Simulation summary

Within DFT-r2SCAN, CaInNbO5 [C2/c] is found to have a pressure derivative of the band gap of 27.9 meV/GPa, a calculated band gap volume deformation potential of -3.64 eV, a calculated derivative of the smallest direct gap with respect to ln V of -3.68 eV and a K of 131 GPa.
BaAg2Ta2O7 [I4/mmm] was studied in DFT-r2SCAN, where its pressure derivative of the band gap equals 13.2 meV/GPa, its calculated band gap volume deformation potential equals -2.04 eV, its calculated derivative of the smallest direct gap with respect to ln V equals -2.58 eV and its K equals 155 GPa.
Within r2SCAN+U, NaCrAs2O7 [C2] is found to have a pressure derivative of the band gap of 26.4 meV/GPa, a calculated band gap volume deformation potential of -3.06 eV, a calculated derivative of the smallest direct gap with respect to ln V of -3.10 eV, a normalized volume derivative of the magnetic moment, (V/M)(dM/dV) of 0.10 and a K of 116 GPa.
Within DFT-r2SCAN, SrReH9 [P6_3/mmc] is found to have a pressure derivative of the band gap of -59.4 meV/GPa, a calculated band gap volume deformation potential of 2.30 eV, a calculated derivative of the smallest direct gap with respect to ln V of 2.30 eV and a K of 38.7 GPa.
CdS [I4/m] was studied in r2SCAN+rVV10, where its pressure derivative of the band gap equals 13.5 meV/GPa, its calculated band gap volume deformation potential equals -0.60 eV, its calculated derivative of the smallest direct gap with respect to ln V equals -0.60 eV and its K equals 44.7 GPa. When CdS (P63mc) is measured, the bulk modulus is 62 GPa. When CdS (wurtzite, P63mc) is measured, the pressure slope of the gap is 45 meV/GPa (direct gap).
BaLa2GeN4 [Cmcm] was studied in DFT-r2SCAN, where its pressure derivative of the band gap equals -15.9 meV/GPa, its calculated band gap volume deformation potential equals 1.71 eV, its calculated derivative of the smallest direct gap with respect to ln V equals 0.65 eV and its K equals 108 GPa.
Within r2SCAN+rVV10, Cu2InGaTe2Se2 [C2] is found to have a pressure derivative of the band gap of 45.0 meV/GPa, a calculated band gap volume deformation potential of -2.72 eV, a calculated derivative of the smallest direct gap with respect to ln V of -2.72 eV and a K of 60.5 GPa.
Within r2SCAN+rVV10, C12H21N2NaS [P-1] is found to have a pressure derivative of the band gap of -60.6 meV/GPa, a calculated band gap volume deformation potential of 0.69 eV, a calculated derivative of the smallest direct gap with respect to ln V of 0.66 eV and a K of 11.5 GPa.
Cs3MgH5 [I4/mcm] was studied in DFT-r2SCAN, where its pressure derivative of the band gap equals -127 meV/GPa, its calculated band gap volume deformation potential equals 1.56 eV, its calculated derivative of the smallest direct gap with respect to ln V equals 1.56 eV and its K equals 12.3 GPa.
TlPd3O4 [Fm-3m] was studied in DFT-r2SCAN, where its pressure derivative of the band gap equals 17.0 meV/GPa, its calculated band gap volume deformation potential equals -2.74 eV, its calculated derivative of the smallest direct gap with respect to ln V equals -1.99 eV and its K equals 161 GPa.
Within r2SCAN+U, BaV2O5 [Pmmn] is found to have a pressure derivative of the band gap of -17.3 meV/GPa, a calculated band gap volume deformation potential of 0.98 eV, a calculated derivative of the smallest direct gap with respect to ln V of 0.08 eV, a normalized volume derivative of the magnetic moment, (V/M)(dM/dV) of 0.17 and a K of 56.5 GPa.
Within DFT-r2SCAN, Rb2PbO3 [Cmc21] is found to have a pressure derivative of the band gap of 53.3 meV/GPa, a calculated band gap volume deformation potential of -2.29 eV, a calculated derivative of the smallest direct gap with respect to ln V of -2.29 eV and a K of 43.1 GPa.
CoAsS [P2_13] was studied in DFT-r2SCAN, where its pressure derivative of the band gap equals 6.5 meV/GPa, its calculated band gap volume deformation potential equals -0.92 eV, its calculated derivative of the smallest direct gap with respect to ln V equals -0.83 eV and its K equals 142 GPa.
Ag2InSbS4 [Pmn2_1] was studied in r2SCAN+rVV10, where its pressure derivative of the band gap equals -69.2 meV/GPa, its calculated band gap volume deformation potential equals 2.71 eV and its K equals 39.1 GPa.
Mg2FeNbO6 [R3] was studied in r2SCAN+U, where its pressure derivative of the band gap equals 4.6 meV/GPa, its calculated band gap volume deformation potential equals -0.79 eV, its normalized volume derivative of the magnetic moment, (V/M)(dM/dV) equals 0.06 and its K equals 171 GPa.
C10H8Br2CdN2 [C2/c] was studied in r2SCAN+rVV10, where its pressure derivative of the band gap equals -53.4 meV/GPa, its calculated band gap volume deformation potential equals 0.75 eV, its calculated derivative of the smallest direct gap with respect to ln V equals 0.94 eV and its K equals 14.1 GPa.